{"compound": "NV⁻ center in 3C-SiC with three Ge cap atoms under (−2, −2, +1.5)% strain", "method": "ΔSCF r²SCAN with transition dipole from the orbitals", "τ_rad [ns]": 35.6}